Calculated properties

* wurtzite beryllium monoxide in P63mc, #186, rhodium replacing beryllium (Rh_Be): r2SCAN with HSE06 band edges zero-phonon line (ZPL) for hole capture at q = -1 5.47 eV, reorganization energy for hole capture by the q = -1 defect 1.02 eV, mean phonon energy Eph for capture of a hole by the -1 charge state 104 meV, lower bound on the Huang–Rhys factor S for hole capture in charge state -1 9.8, classical barrier height Eb for nonradiative h⁺ capture at q = -1 4.86 eV, free-to-bound emission linewidth at 300 K (hole capture in charge state -1) 0.78 eV
* SiBCN glass (H atomic fraction 8%, model stoichiometry Si28B24N54C8H10), reaction B-C + CH3OH → B-OCH3 + H-C of one molecule with one B-C bond, mean value for 3 representative bonds: PBE0-D3(BJ) on r2SCAN+rVV10 geometries (remark: the same calculation in r2SCAN+rVV10 missed its lab check on reaction energies; the glass is a bond-switching model; this glass's gap and easiest reactions may be those of defects; many such bonds gave no path) overall reaction energy from the free gas molecule and guest-free glass to the product (negative if downhill) 0.58 eV
* clean Ge(100)-p(2×2) surface with asymmetric dimers, Si atom (in Cl5Si2; bonded to 2 Cl and Si, and to Ge of the surface) of reacted Si2Cl6 (split into Cl5Si2 (on Ge) and Cl (on Ge)), adsorbed at an areal density of 0.78/nm²: r2SCAN ΔSCF on r2SCAN+rVV10 geometries (remark: not checked against measurements; other products may be lower) Si 2p3/2 binding energy shift relative to Si bonded to 3 Cl and Si in gas-phase Si2Cl6 -2.77 eV, Si 2p3/2 chemical shift in the initial-state approximation, referenced to silicon bonded to 3 Cl and one Si in the free Si2Cl6 molecule -0.74 eV, ΔBE_final-state(Si 2p3/2) vs. Si bonded to 3 Cl and Si in Si2Cl6(g) -2.03 eV
* F adsorbed on clean Ir(100), coverage 27.2 nm⁻², lateral cell area of 1.18 nm²: r2SCAN+rVV10 (remark: a rebuilt layer, which a real surface needn't reach; from a provisional projection) initial mean ICOHP of intact Ir–Ir backbonds, surface Ir later bonded to 1 added F -1.45 eV, mean ICOHP of the intact Ir–Ir back bonds after modification, for surface Ir bonded to 1 added F -1.50 eV
* hexagonal lanthanum sesquioxide in P-3m1, #164, vanadium replacing lanthanum, charge 0, spin 1, about C3v symmetry, nucleus: La with 7 O at 2.34 to 2.73 Å, 3.39 Å from the atom with the most spin, mean of 3 alike: PBEsol on HSE06 geometries (remark: hardly checked against measurements for such a metal; the isotropic part lacks core polarization) ¹³⁹La isotropic hyperfine coupling constant 16.2 MHz, anisotropic HF constant b of ¹³⁹La (defined by A∥ = a + 2b) 0.43 MHz
* amorphous 3:2:1 indium-gallium-zinc oxide, In atom (bonded to 5 O; to 6 O without the defect; 3.45 Å from the defect) at an O vacancy with one H 6.8 Å away (charge +1; as H on metal; the missing O was bonded to 2 In, 1 Ga and 1 Zn; the metals nearest to the vacant site are Zn at 1.9 Å, In at 1.9 Å, Ga at 2.3 Å, In at 2.5 Å and In at 3.4 Å): LAK on r2SCAN geometries (remark: such values missed their lab check, which had only other elements; a learned potential made the glass; includes a lasting rearrangement of the glass) QCC C_Q for In-115 132 MHz
* reaction NiCp(NO)* → Ni(Cp)* + NO* on Ni-terminated δ-Ni2Si(100) (axes b < a < c) precovered with 13.4 Si per nm², simulation cell of 1.05 nm² in the surface plane: harmonic transition-state theory on rev-vdW-DF2 (remark: this method missed its lab check on clean surfaces' barriers; an adsorbed state may be short-lived; may be too fast, as any rise to the separated fragments isn't counted) log₁₀ of the forward rate constant kf (s⁻¹) at 200 °C 6.3, log₁₀ of the forward rate constant kf (s⁻¹) at 300 °C 7.5, log₁₀ of the forward rate constant kf (s⁻¹) at 400 °C 8.3
* bimolecular gas-phase abstraction step SiCl3 + CoCl2 → SiCl4 + CoCl: ωB97M-V//ωB97X-D3(BJ) (remark: this method missed its lab check on transition metals' reaction enthalpies) ΔH_rxn at 298 K -72.9 kJ mol⁻¹, Gibbs free energy change for the reaction at 100 °C and 1 bar -62.0 kJ mol⁻¹, Gibbs free energy change for the reaction at 200 °C and 1 bar -59.6 kJ mol⁻¹, Gibbs free energy change for the reaction at 300 °C and 1 bar -57.3 kJ mol⁻¹, Gibbs free energy change for the reaction at 400 °C and 1 bar -55.1 kJ mol⁻¹
* excess W atom in non-crystalline Si3N4, charge state 0, averaged over cells: DD-PBE0 on r2SCAN geometries (remark: not checked against measurements; a learned potential made the glass; the guest binds to a flaw of the glass in some cells; a saddle is unconfirmed; a lower path may be missing; the glass settles at the lowest site, which raises the barrier) migration barrier over 10 Å from the lowest-energy site 5.28 eV
* Si–P rupture in Si(OH)3–PH2 by HF2⁻ in aqueous medium (cluster model, Si:P), 3 additional explicit water molecules, 1 M etchant, associative pathway, not the lowest path found: r2SCAN-D4/SMD//B3LYP-D4 (remark: this method missed its lab check) activation free energy at 25 °C (largest rise from the reactants or any earlier minimum) 47.0 kJ mol⁻¹
* the aqueous cleavage of the Si-Si bond of Si(SiH3)(OH)2-SiH3 (a cluster model of silicon) by F⁻, 2 further explicit waters, etchant at 1 mol/L, associative path: ωB97M-V/C-PCM//B3LYP-D4 (remark: this method missed its lab check) activation free energy at 25 °C (largest rise from the reactants or any earlier minimum) 27.0 kJ mol⁻¹, log10 of the reaction rate per bond in 1/s from the Eyring equation at 25 °C with 1 M etchant 8.1
* rutile TiO2 with 3 B for Ti and 1 interstitial B in 16 formula units, lowest arrangement found, stress-free, space group P1, the ideal rutile cell's axes a ≤ b: LDA (remark: not checked against measurements; the rutile cell can't hold a distortion that may lower it; the cell is polar, so this may be a frozen ferroelectric's response; undoped rutile TiO2 comes out much too soft; includes local shifts around the defects) ionic polarization P_ion (nominal charges) 39.7 μC cm⁻²
* reaction Zr(N(CH3)2)* → Zr* + N(CH3)2* on Al-terminated D023-ZrAl3(110): harmonic transition-state theory on optB88-vdW//rev-vdW-DF2 (remark: the same calculation in rev-vdW-DF2 missed its lab check on barriers; the barrier may be too low, as DFT didn't follow the whole path; an earlier saddle may be higher) log₁₀ of the forward rate constant kf (s⁻¹) at 200 °C 2.0, log₁₀ of the forward rate constant kf (s⁻¹) at 300 °C 3.7, log₁₀ of the forward rate constant kf (s⁻¹) at 400 °C 4.9, log10 of the reverse rate constant in s⁻¹ at 300 °C, per site at unit coverages 5.1
* amorphous gallium-zinc oxide (1:5 Ga:Zn), Zn atom (with a share of the trapped electrons; neighbours O at 1.99, 2.01 and 2.13 Å; nearest metal Zn at 2.48 Å; 1.72 Å from the defect) at an O vacancy holding one H (charge -1; as H on metal; the missing O was bonded to 4 Zn; nearest metals Zn at 1.6 Å, Zn at 1.7 Å, Zn at 1.7 Å, Zn at 2.2 Å and Zn at 3.5 Å): r²SCAN (remark: a learned potential made the glass; metals trap two of the electrons, and in HSE06 such forms are almost never as stable as charge +1) change in atomic-sphere s occupancy Δns (same atom, with the defect minus without) 0.06
* low-cristobalite SiO2 (101) facet terminated by single silanols at 4.9/nm², N atom (in a molecule with no bond to the surface; bonded to 2 C and Mo; accepting an H bond from O; one of 2 alike) of intact adsorbed Mo(NtBu)2(NMe2)2, adsorbed at an areal density of 0.61/nm²: PBEsol ΔSCF on r2SCAN+rVV10 geometries (remark: its lab check passed, but had no case like this) BE(N 1s) relative to E_vac of the surface prior to adsorption (single-line experimental calibration) 404.08 eV
* monoclinic hafnium(IV) oxide in P21/c, #14, tungsten–yttrium complex (W_Hf–Y_Hf), charge -1, spin 1, about C1 symmetry, nucleus: Hf with 7 O at 2.00 to 2.29 Å, 3.4 Å from the atom with the most spin: DD-PBE0 on HSE06 geometries (remark: hardly checked against measurements for such a metal; the isotropic part lacks core polarization) ¹⁷⁷Hf Fermi contact hyperfine interaction 4.44 MHz, ¹⁷⁷Hf dipolar HFC A_dip (A∥ = A_iso + 2A_dip) 0.41 MHz